harmonic transition-state theory on rev-vdW-DF2 run on splitting of AlH3(N(CH3)3)* into AlH3* and N(CH3)3* on the Rh(111) surface precovered with 9.9 F per nm², periodic surface cell of 1.01 square nanometres (remark: this method missed its lab check on clean surfaces' barriers; any barrier to entering the layer is left out; may be too fast, as any rise to the separated fragments isn't counted) finished: base-10 logarithm of the reaction probability per incident gas molecule at 300 °C, if not blocked by the layer = 0.0
r²SCAN ΔSCF run on hexagonal La2O3 (space group P-3m1), F on O's site next to Sr on La's site, charge 0, on the O site with 6 La at 2.73 Å, atom: O with 3 La at 2.33 to 2.42 Å and 1 Sr at 2.40 Å, 2.4 Å from the defect (remark: such values missed their lab check) finished: O 1s BE shift referenced to the same crystallographic site in the pristine host = -0.13 eV, O 1s core-level binding energy shift relative to the average over O sites in the perfect crystal = 0.01 eV, initial-state contribution to the O 1s core-level shift relative to the same site in the perfect crystal = -0.17 eV, final-state term of the O 1s CLS (referenced to the equivalent site in the defect-free bulk) = 0.04 eV
rev-vdW-DF2 run on reaction Al(dmap)* → Al* + dmap* on Al-terminated θ-CuAl2(001) precovered with 2.7 dmap per nm², 1.83 nm² cell, dmap: 1-dimethylamino-2-propoxide (remark: this method missed its lab check on clean surfaces' barriers; the layer rearranges into a higher form than its reference, and a lower one may exist; the search may have missed a lower arrangement of the layer; only an estimate, as no saddle converged; it binds differently on the clean surface; the clean surface's cell may differ in width; the clean surface's value is doubtful) finished: ΔEa,app (covered − clean), with gas-phase reference states = 1.81 eV
PBE0-D3(BJ)//ωB97X-D3(BJ) run on gas-phase oxidative addition Ru(CH3)Cp(CO) + CH3OH → RuH(CH3O)(CH3)Cp(CO) (remark: the same calculation in ωB97M-V missed its lab check on activation energies) finished: enthalpy barrier at 298 K with respect to the free reactants on the singlet potential energy surface = 27.1 kJ mol⁻¹